Computed values

formula  space group  functional  formation energy from the elements [eV atom⁻¹]
Au2NiIn  I4/mmm  DFT-HSE06  -0.08